Zn2SeTe (P3m1), Bi substituting for Te (site 4 of 4), 1 in 12 | r2SCAN+D3(BJ)-ATM (remark: doubtful: it includes the strain energy of another functional's geometry) | energy of substitution: 2.10 eV
scandium palladium aluminum silicide Sc3PdAl3Si2 (P31m), Sn at the Si position, 1 in 6 | r2SCAN+rVV10 (remark: doubtful: the average over energy may be far from the value at the Fermi level itself, and can even change the other way) | electronic density of states near the Fermi level (within about 0.4 eV): 0.403 states/eV per atom
calcium copper platinum germanide Ca2Cu4PtGe3 (C222), As at the Ge position (4-fold site), 1 in 9 | BEEF-vdW | electronic density of states near the Fermi level (within about 0.4 eV): 0.414 states/eV per atom
AcLaTl2Te3Se (Pm) | DFT-LDA | calculated band gap: 1.28 eV
InB4N5 (Cm) | PET-OMat-S (machine-learned potential) | volume: 7.5 Å3/atom
intermetallic LiNbOsSn (F-43m), Al at the Sn position, 12.5% Al | hybrid DFT (HSE06) | calculated widest gap in the density of states around E_F: 0.755 eV | calculated highest occupied to lowest unoccupied eigenvalue gap: 0.000 eV
WTi2O6, (10-10) film, about 13 Å thick (on the ordered crystal's own axes), with V for the outermost Ti | DFT (r2SCAN) | electronic density of states near the Fermi level (within about 0.2 eV): 0.294 states/eV per atom | spin polarisation in the vicinity of the Fermi level: 87.01 % | largest local spin magnetic moment μ_spin: 2.061 Bohr magnetons
Ca2PoTe (P4/mmm) | PET-MAD-S 1.6 (machine-learned potential) | volume: 33.6 Å3/atom
InGa3Te2Se2 (Cm) | MS0 (remark: doubtful: it includes the strain energy of another functional's geometry) | formation enthalpy: -0.40 eV/atom
barium calcium iron oxide Ba2CaFeO6 (Fm-3m) | DFT (r2SCAN) | lattice parameter a: 8.226 Å
hP12-WB2 (P63/mmc), Ta substituting for W, 1 in 16 | DFT (r2SCAN) | lattice parameter a: 3.013 Å | lattice constant c: 13.99 Å | ⟨d_NN⟩ (dopant site, 10-fold coordination): 2.357 Å | relative change in volume per atom: 0.342 %
potassium zinc antimonide K4ZnSb2 (R-3m), (11-20) face, 14.8 Å film | DFT (PBEsol) | surface energy per unit area: 0.27 J/m2
intermetallic Li2NiIn (F-43m) | DFT (PBEsol) | electronic density of states near the Fermi level (within about 0.4 eV): 0.459 states/eV per atom
intermetallic PtPd5(11-20) surface (P-6m2), 8.2 Å film | hybrid DFT (HSE06) | electronic density of states near the Fermi level (within about 0.2 eV): 1.293 states/eV per atom
intermetallic HfPd2Au6, (100)-cut slab, about 12 Å thick (on the ordered crystal's own axes), with Hg for the outermost Au | WC | work function Φ: 4.37 eV
magnesium copper tin selenide MgCu2SnSe4 (Pmn2_1), Zn at the Cu position, 1 in 8 | DFT (r2SCAN) | lattice parameter a: 8.207 Å | b: 7.067 Å | lattice constant c: 6.728 Å | ⟨d_NN⟩ (dopant site, 4-fold coordination): 2.473 Å | relative change in volume per atom: 1.459 %
protactinium chloride PaCl4 (I4_1/amd), (110) face, 8.8 Å film | LDA+SOC (remark: doubtful: differences from other cells or methods may come from unequal k-meshes, smearings or other settings) | largest local spin magnetic moment μ_spin: 0.821 Bohr magnetons | maximum absolute local orbital moment: 2.213 Bohr magnetons
intermetallic Ta4NbMo (P4/mmm) | PBEsol+DMFT | maximum dynamically screened moment of a d shell in the paramagnetic state: 0.102 Bohr magnetons | largest instantaneous d-shell magnetic moment: 1.726 Bohr magnetons | quasiparticle mass enhancement: 1.040
intermetallic ZrPtZn2 (F-43m) | DFT (r2SCAN) | electronic density of states near the Fermi level (within about 0.4 eV): 0.372 states/eV per atom
intermetallic ZrNbMn4(10-10) surface (P-3m1), 4.2 Å film | hybrid DFT (HSE06) | calculated band gap: 0.00 eV
Sr2MnO3Cl(100) surface (P4/nmm), 9.6 Å film | r2SCAN+rVV10 (remark: doubtful: it includes the strain energy of another functional's geometry) | surface energy per unit area: 1.05 J/m2
Ni3Cu2Ga (Cmmm), (100) surface, 3.7 Å film | DFT (PBEsol) | work function Φ: 4.91 eV
niobium manganese sulfide NbMn2S6 (C2/m) | rVV10 | volume: 18.7 Å3/atom
MgSnPAs(010) surface (Cc), 8.5 Å film | optPBE-vdW (remark: doubtful: it includes the strain energy of another functional's geometry) | surface energy per unit area: 0.72 J/m2
lanthanum yttrium copper silicide LaYCu2Si2 (P-3m1) | DFT (PBEsol) | elastic modulus C33: 111.9 GPa | elastic modulus C44: 64.48 GPa | Poisson's ratio (Hill): 0.249 | longitudinal sound velocity v_l (polycrystalline): 5.439 km/s | polycrystalline transverse sound velocity: 3.144 km/s | Debye temperature (elastic): 387.6 K
intermetallic MgPdGa (P-62m) | PET-OMAD-S (machine-learned potential) | elastic modulus C44: 53.52 GPa | Poisson's ratio (Hill): 0.316 | longitudinal sound velocity v_l (polycrystalline): 4.513 km/s | polycrystalline transverse sound velocity: 2.340 km/s | Debye temperature (elastic): 309.4 K
CmO (Fm-3m) | DFT (r2SCAN) (remark: not the ground state) | total magnetic moment per atom: 3.37 μ_B/atom
intermetallic AgZn4(110) surface (I4/m), 13.0 Å film | DFT (PBEsol) | work function Φ: 4.27 eV
intermetallic Mg5Ag4Cu (P4/mmm), neutral missing Ag atom (8-fold site), 40-atom cell, from the pure elements | DFT (PBEsol) | defect formation energy: 0.87 eV
Mn4CuS8 (F-43m) | hybrid DFT (HSE06) (remark: not the ground state) | electronic density of states near the Fermi level (within about 0.4 eV): 0.238 states/eV per atom | spin polarisation in the vicinity of the Fermi level: 99.81 % | largest local spin magnetic moment μ_spin: 3.669 Bohr magnetons
strontium zinc arsenide Sr2Zn2As3 (C2/m), Ga at the Zn position (site 1 of 2), 1 in 12 | optB88-vdW | calculated highest occupied to lowest unoccupied eigenvalue gap: 0.000 eV
Ga2AsSb (Pmn2_1), Fe at the Ga position (next to 1 As and 3 Sb), 1 in 16 | DFT (r2SCAN) (remark: doubtful: the moment doesn't fit the electron count, so bands are partly filled on this k-mesh) | total spin moment m_s of the cell: 4.778 Bohr magnetons | largest local spin magnetic moment μ_spin: 3.462 Bohr magnetons